First-principles data

DFT (r2SCAN) gives MoReS3Te (space group Pm) an electronic DOS in a window of about ±0.2 eV centered on the Fermi energy of 0.585 states/eV per atom.

r2SCAN+rVV10 predicts that a 2D slab of VMoSeTe3 (space group #12) (N = 4 layers) has an electronic DOS in a window of about ±0.2 eV centered on the Fermi energy of 0.603 states/eV per atom.

hybrid DFT (HSE06) predicts that AgPd2V (space group #123) has an electronic DOS in a window of about ±0.2 eV centered on the Fermi energy of 0.575 states/eV per atom and a ⟨vF⟩ of 5.212 10⁵ m/s.

EV93 gives PdRh2La2 (space group #127) an electronic DOS in a window of about ±0.2 eV centered on the Fermi energy of 0.471 states/eV per atom.

DFT-PBEsol gives La5PAs4 (1 0 0) (space group #71) (film thickness 6.5 Å) an electronic DOS in a window of about ±0.2 eV centered on the Fermi energy of 0.549 states/eV per atom.

BEEF-vdW predicts that the (110) surface of MnCu2Ga (space group Fm-3m) (4.1 Å film) has an electronic DOS in a window of about ±0.2 eV centered on the Fermi energy of 0.544 states/eV per atom and a largest on-site spin moment of 3.899 Bohr magnetons.

DFT-PBEsol predicts that Ni3Pd (1 1 0) (space group #123) (film thickness 3.6 Å) has an electronic DOS in a window of about ±0.2 eV centered on the Fermi energy of 1.799 states/eV per atom, an electron spin polarization in an energy window around EF of -75.89 % and a largest on-site spin moment of 0.769 Bohr magnetons.

DFT (LDA) gives the (100) surface of CoAgAl2 (space group I-4m2) (9.1 Å film) (remark: doubtful) an electronic DOS in a window of about ±0.2 eV centered on the Fermi energy of 0.644 states/eV per atom.

r2SCAN+SOC predicts that BiTb2O2 (space group #139) has an electronic DOS in a window of about ±0.2 eV centered on the Fermi energy of 1.268 states/eV per atom, a largest on-site spin moment of 5.760 Bohr magnetons and a maximum absolute local orbital moment of 0.224 Bohr magnetons.

vdW-DF3-opt2 gives AuBa2Se (1 0 0) (space group #63) (film thickness 11.3 Å) (remark: doubtful) an electronic DOS in a window of about ±0.2 eV centered on the Fermi energy of 0.647 states/eV per atom.

DFT (r2SCAN) predicts that AlIrO4 (1 0 0) (space group #65) (film thickness 9.3 Å) (remark: doubtful) has an electronic DOS in a window of about ±0.2 eV centered on the Fermi energy of 0.440 states/eV per atom.

hybrid DFT (HSE06) predicts that Pt3Fe2 (1 0 0) (space group #43) (film thickness 4.6 Å) has an electronic DOS in a window of about ±0.2 eV centered on the Fermi energy of 0.366 states/eV per atom, an electron spin polarization in an energy window around EF of -13.03 % and a largest on-site spin moment of 3.671 Bohr magnetons.

DFT (r2SCAN) predicts that Co5Fe (10-10) (space group #189) (film thickness 7.4 Å) has an electronic DOS in a window of about ±0.2 eV centered on the Fermi energy of 0.824 states/eV per atom, an electron spin polarization in an energy window around EF of -72.76 % and a largest on-site spin moment of 2.751 Bohr magnetons.

r2SCAN+rVV10+SOC predicts that Pt2MoSiGe2 (0 1 0) (space group #26) (film thickness 9.3 Å) has an electronic DOS in a window of about ±0.2 eV centered on the Fermi energy of 0.475 states/eV per atom.

hybrid DFT (HSE06) gives a (101)-oriented slab of CoNb2 (~10 Å thick, outermost Co replaced by Mn) an electronic DOS in a window of about ±0.2 eV centered on the Fermi energy of 0.864 states/eV per atom.

DFT-PBEsol predicts that Sn4AgAuNi2 (0 1 0) (space group #12) (film thickness 10.2 Å) has an electronic DOS in a window of about ±0.2 eV centered on the Fermi energy of 0.581 states/eV per atom.

SOGGA gives Co2LaP2 (1 0 0) (space group #129) (film thickness 6.0 Å) an electronic DOS in a window of about ±0.2 eV centered on the Fermi energy of 0.836 states/eV per atom, an electron spin polarization in an energy window around EF of -8.88 % and a largest on-site spin moment of 0.936 Bohr magnetons.

DFT (r2SCAN) gives RuLa2Si (space group #160) an electronic DOS in a window of about ±0.2 eV centered on the Fermi energy of 0.910 states/eV per atom and a ⟨vF⟩ of 2.371 10⁵ m/s.

hybrid DFT (HSE06) gives Ga4V2Sc (space group #139) an electronic DOS in a window of about ±0.2 eV centered on the Fermi energy of 0.334 states/eV per atom.

DFT-PBEsol predicts that FeMnBaP2 (1 0 0) (space group #119) (film thickness 3.8 Å) has an electronic DOS in a window of about ±0.2 eV centered on the Fermi energy of 0.753 states/eV per atom, an electron spin polarization in an energy window around EF of -51.02 % and a largest on-site spin moment of 2.984 Bohr magnetons.

r2SCAN+rVV10 predicts that Ni6Y2B (1 1 1) (space group #225) (film thickness 4.5 Å) has an electronic DOS in a window of about ±0.2 eV centered on the Fermi energy of 0.512 states/eV per atom.

DFT-PBEsol gives body-centered tetragonal Sn (1 0 1) (space group #139) (film thickness 10.3 Å) (remark: doubtful) an electronic DOS in a window of about ±0.2 eV centered on the Fermi energy of 0.659 states/eV per atom.

r2SCAN+SOC gives Bi2AsTe (10-10) (space group #166) (film thickness 6.5 Å) (remark: doubtful) an electronic DOS in a window of about ±0.2 eV centered on the Fermi energy of 0.402 states/eV per atom.

hybrid DFT (HSE06) predicts that Ni4Ru (1 1 0) (space group #87) (film thickness 4.0 Å) has an electronic DOS in a window of about ±0.2 eV centered on the Fermi energy of 0.711 states/eV per atom.